Simulation summary

HfZrNbVN4 (P1); HSE06 hybrid DFT (remark: doubtful: the cells may differ in a second way, such as a distortion that only some of them made, so their differences needn't come from the stated change); energy of mixing from Hf2NbVN4 and Zr2NbVN4 in the Cm structure: -5.171 meV/atom